When the neutral Li interstitial in LaY3O6 (space group R3) (30-atom supercell) is calculated with revPBE0, the theoretical largest energy gap near the Fermi level is 4.328 eV, the theoretical E_gap (HOMO-LUMO) is 2.103 eV, the total magnetization of the cell is 1 μ_B and the max. atomic spin moment m_s is 0.084 μ_B.